Simulation summary

Q: What does r²SCAN+D3(BJ) give for Hf2NbSe2Te4 (space group P3m1) (+0.5% uniaxial strain along [11-20])?
A: The electronic DOS in a window of about ±0.2 eV centered on the Fermi energy is 0.372 states/eV per atom, the E(ε) − E(0) is 0.162 meV atom⁻¹ and the σ_uniaxial (tensile > 0) is 0.397 GPa.

Q: What does hybrid DFT (HSE06) give for CuHf2Zr3 (space group P4/mmm)?
A: The electronic DOS in a window of about ±0.2 eV centered on the Fermi energy is 0.829 states/eV per atom.

Q: What does DFT-LDA give for Te2V (space group R3m)?
A: The electronic DOS in a window of about ±0.2 eV centered on the Fermi energy is 0.619 states/eV per atom, the mean Fermi velocity ⟨vF⟩ is 2.116 10⁵ m/s, the spin polarisation of the electronic states near the Fermi level is -28.93 % and the highest spin magnetic moment among all atomic sites is 0.747 Bohr magnetons.

Task: estimate the DFT (PBEsol) result for MoPd4 (space group R-3m) (on the lattice of Ta4Mo).
Answer: electronic DOS in a window of about ±0.2 eV centered on the Fermi energy 0.902 states/eV per atom, ħω_p (directional average) 3.278 eV, free-carrier plasma energy in the ab plane 3.462 eV, Drude plasma frequency for light polarized along c 2.875 eV, bulk resistivity × MFP, directional mean 15.34 10⁻¹⁶ Ω m² and ρ0λ within the basal plane 13.71 10⁻¹⁶ Ω m²

Task: estimate the DFT (PBEsol) result for MgScZr2 (space group Pmm2).
Answer: electronic DOS in a window of about ±0.2 eV centered on the Fermi energy 1.022 states/eV per atom, mean Fermi velocity ⟨vF⟩ 2.233 10⁵ m/s, VRH shear modulus G 33.68 GPa, Young's modulus (Voigt–Reuss–Hill average) 86.33 GPa, ħω_p (directional average) 2.794 eV and bulk resistivity × MFP, directional mean 17.62 10⁻¹⁶ Ω m²

Q: What does revTPSS give for Hf2MgRh (space group P4mm) (at 6 GPa)?
A: The electronic DOS in a window of about ±0.2 eV centered on the Fermi energy is 0.416 states/eV per atom and the mean Fermi velocity ⟨vF⟩ is 4.350 10⁵ m/s.

Task: estimate the DFT-LDA result for Ag2NiCu (space group P4/mmm).
Answer: electronic DOS in a window of about ±0.2 eV centered on the Fermi energy 0.564 states/eV per atom and mean Fermi velocity ⟨vF⟩ 5.201 10⁵ m/s

Task: estimate the HISS result for CoNiPt4 (space group P4/mmm) (+0.75% uniaxial strain along [100]).
Answer: electronic DOS in a window of about ±0.2 eV centered on the Fermi energy 0.315 states/eV per atom, spin polarisation of the electronic states near the Fermi level -13.86 %, highest spin magnetic moment among all atomic sites 2.510 Bohr magnetons, E(ε) − E(0) 0.810 meV atom⁻¹ and σ_uniaxial (tensile > 0) 2.376 GPa